{"formula": "α-cristobalite SiO2(101) with 4.9 Si-CH3 per nm²", "case": "etch step (*O)3Si(CH3) + HF(g) + HF(g) → (*O)3SiF + CH4(g) + HF(g) (HF replacing CH3, with a second HF as the proton's relay), 1.63 nm² cell", "xc": "r2SCAN+rVV10", "remark": "not checked against measurements", "E(slab with both reactants co-adsorbed) − E(slab) − ΣE(isolated molecules) [eV]": -0.97, "reaction energy from separated reactants to separated products [eV]": -1.66, "energy change on forming the adsorbed products from the separated reactants [eV]": -2.08, "ΔE for desorbing both volatile reaction products [eV]": 0.42}
{"formula": "(2×1)-reconstructed Si0.5Ge0.5(100) surface with each dimer atom terminated by one hydrogen atom", "case": "etch step (*Si)GeF3 + HF(g) + H2O(g) → *SiH + GeF4(g) + H2O(g) (HF breaking the last Ge-Si back bond, with H2O as the proton's relay; once the site has reacted with 2 HF), at the germanium atom originally bound to fluorine at 1.73, 1.75 and 1.75 Å and to silicon at 2.39 Å, with the 2.39 Å bond being cleaved, 1.22 nm² slab model", "xc": "r2SCAN+rVV10", "remark": "not checked against measurements; one random arrangement of the alloy", "E(slab with both reactants co-adsorbed) − E(slab) − ΣE(isolated molecules) [eV]": -1.06}
{"formula": "OH/NH-terminated β-Si3N4(0001) (6.0 OH/nm², 6.0 NH/nm²)", "case": "etch step (*N)Si(OH)3 + H2O(g) + H2O(g) → *NH + H2O(g) + Si(OH)4(g) (H2O breaking the last Si-N back bond, with a second H2O as the proton's relay; once the site has reacted with 2 H2O), lateral cell size: 1.50 nm²", "xc": "HSE06-D3(BJ)//r2SCAN+rVV10", "remark": "not checked against measurements; the reference surface relaxed to a lower form; the surface is metastable, as it has a lower form", "E(slab with both reactants co-adsorbed) − E(slab) − ΣE(isolated molecules) [eV]": -1.12, "reaction energy from separated reactants to separated products [eV]": 0.04, "energy change on forming the adsorbed products from the separated reactants [eV]": -1.46, "ΔE for desorbing both volatile reaction products [eV]": 1.50}
{"formula": "amorphous Si2N2O with 1.7 NH2, 3.4 OH and 3.4 NH per nm²", "case": "etch step (*O)2Si(OH)2 + H2O(g) + H2O(g) → (*O)Si(OH)3 + *OH + H2O(g) (H2O breaking the Si-O back bond, with a second H2O as the proton's relay; once the site has reacted with 1 H2O), at the Si that starts bonded to O at 1.61, O at 1.62, O at 1.64 and O at 1.65 Å, whose 1.65 Å bond breaks, 1.18 nm² cell", "xc": "RPBE//r2SCAN+rVV10", "remark": "not checked against measurements; one patch of a glass that a learned potential made; one site of one small amorphous model; the reference surface relaxed to a lower form; the surface is metastable, as it has a lower form", "E(slab with both reactants co-adsorbed) − E(slab) − ΣE(isolated molecules) [eV]": -1.02, "net energy change from separated reactants to separated products at the best site located [eV]": -1.08}
{"formula": "GaAs(100)-(2×2) surface whose top layer is As dimers, each with one H", "case": "etch step *Ga + *AsH + HCl(g) + H2O(g) → *Ga-Cl + *AsH-H + H2O(g) (HCl splitting its H-Cl bond over Ga and AsH, with H2O as the proton's relay), in-plane supercell area: 1.28 nm2", "xc": "HSE06-D3(BJ)//r2SCAN+rVV10", "remark": "not checked against measurements", "initial-state coadsorption energy E_coads for both molecules (negative values indicate binding) [eV]": -0.79, "reaction energy from the separated reactants to the separated products [eV]": -0.57, "energy of the adsorbed product state with respect to the separated reactants [eV]": -0.91, "E_des of the gaseous product [eV]": 0.34}